dichromium boride, (010)-cut slab, thickness: approx. 7 Å by HSEsol => work function φ 3.91 eV
ScGeTe (P4/nmm), (100) surface, thickness t = 17.2 Å by AM05 => work function φ 4.23 eV
Pd6Sn2Si, (10-10)-cut slab, thickness t ≈ 12 Å (ordered-cell indices), Pt substitution at the outermost Pd sites by HISS+SOC (remark: doubtful) => work function φ 4.86 eV
Ca6NiAs2 (P-62m), (10-10) surface, 6.8 Å film by HISS => work function φ 2.67 eV
Nb3CrAl2C2 (P3m1), (11-20) surface, thickness t = 4.6 Å by GGA-PBEsol => work function φ 3.80 eV
Cu5GaAl2 (I4/mmm), (100) surface, thickness t = 10.5 Å by HSE => work function φ 4.73 eV
dizirconium carbide (R-3m), (11-20) surface, thickness t = 5.0 Å by r²SCAN => work function φ 3.13 eV
Y5ZrSb6 (C2/m), (010) surface, thickness t = 6.4 Å by r²SCAN => work function φ 3.53 eV
LaNiGe (P4/nmm), (100) surface, thickness t = 6.3 Å by BLYP => work function φ 2.01 eV
Ti3C2N (Immm), (010) surface, thickness t = 10.6 Å by GGA-PBEsol => work function φ 3.81 eV
Mg2Rh3Si (Cmmm), (010) surface, 19.0 Å film by r²SCAN => work function φ 4.43 eV
HfNb2Sb (Cmcm), (001) surface, thickness t = 3.6 Å by r²SCAN => work function φ 3.61 eV
HfTaAu (P4/nmm), (100) surface, thickness t = 6.9 Å by GGA-PBEsol => work function φ 3.91 eV
Pd3Se (Cmcm), (110) surface, thickness t = 13.6 Å by r²SCAN => work function φ 4.86 eV
YFeGe (I4/mmm), (100) surface, thickness t = 6.0 Å by r²SCAN (remark: doubtful) => work function φ 3.61 eV
Sc2ZnAl3 (P6_3/mmc), (10-10) surface, thickness t = 9.2 Å by r²SCAN => work function φ 3.64 eV
Cs2TaF2Br4 (C2/m), (110) surface, thickness t = 18.3 Å by BEEF-vdW => work function φ 3.65 eV
niobium ditelluride (P-6m2), nanosheet, layer number N = 1 by DFT-LDA => work function φ 5.34 eV
HfNb6Mo2, (001)-cut slab, thickness t ≈ 9 Å (ordered-cell indices), Ti substitution at the outermost Nb sites by HSEsol+SOC => work function φ 3.37 eV
InAuZrTe3, (010)-cut slab, thickness t ≈ 8 Å (ordered-cell indices), Hg substitution at the outermost In sites by HSE => work function φ 5.39 eV
Mg2ScSn3 (Cmmm), (100) surface, thickness t = 4.5 Å by r2SCAN+D3(BJ)-ATM => work function φ 3.81 eV
Y2Zr2N3 (C2/m), (001) surface, thickness t = 11.1 Å by GGA-PBEsol => work function φ 3.54 eV
Ba4AgIn (P4/mmm), (101) surface, 15.9 Å film by rev-vdW-DF2 => work function φ 2.32 eV
Y6AlTe2 (P-62m), (10-10) surface, thickness t = 14.2 Å by r²SCAN => work function φ 3.09 eV